Compound, Symmetry, Theory, Result
scheelite LiLuF4, -, r2SCAN, "average LTC at room temperature excluding isotope scattering, from r2SCAN Boltzmann transport calculations 5.34 W/mK; four-phonon (4ph) share of scattering among the phonons responsible for heat transport at room temperature from the Peierls–Boltzmann equation in r2SCAN 6 %"
barium cadmium tungsten oxide (Ba2CdWO6), I4/m, "a calculation of effective masses (r2SCAN on HSE06's structure, without spin-orbit coupling)", lowest hole effective mass in any crystal direction 0.99 m0; maximum eigenvalue of the hole effective-mass tensor 1.03 m0; splitting between the top two valence bands at the VBM 0.34 eV; smallest splitting between the lowest and next conduction bands near the conduction band minimum 0.42 eV; closest approach in energy of the top valence band to the next lower band around the VBM 0.00 eV
thorium nickel phosphide (ThNi2P2), Pnma, r2SCAN, magnetic moment 0.0 Bohr magnetons per atom
Re3SnAs6, R-3m, HSE06, calculated E_g 0.9 eV